First-principles data

HSE06 ΔSCF on r²SCAN+rVV10 geometries run on fluorinated monoclinic HfO2(-111), with 18.3 F per nm², Si atom (bonded to 3 H and Si; 2.2 Å above the adsorbate-free surface's top heavy atom) of intact adsorbed Si2H6, coverage 0.76 per nm² (remark: not checked against measurements; the surface is metastable, as it has a lower form) finished: Si 2p3/2 CLS vs. the Si site with 3 H and one Si as bonded neighbors in gas-phase Si2H6 = -0.21 eV
r²SCAN ΔSCF on r²SCAN+rVV10 geometries run on α-cristobalite SiO2(101) slab with single (Q3) silanols at a coverage of 4.9 nm⁻², Si atom (in C3H9O4Si; bonded to 2 O and C, and to O of the surface) of the adsorbed product of the step O-SiMe2(OMe)* + O3 → O-SiMe(OMe)(OOOMe)* (earlier: SiMe2(OMe)2 binds at O-H and loses OMe as MeOH), 0.61 nm⁻² coverage (remark: not checked against measurements; the product may have lower forms) finished: core-level Si 2p3/2 binding-energy shift (relative to Si bonded to 2 O and 2 C in gaseous SiMe2(OMe)2) = 1.31 eV, initial-state part of the Si 2p3/2 shift (relative to Si bonded to 2 O and 2 C in gaseous SiMe2(OMe)2) = 1.86 eV, final-state (screening) part of the Si 2p3/2 shift (relative to Si bonded to 2 O and 2 C in gaseous SiMe2(OMe)2) = -0.55 eV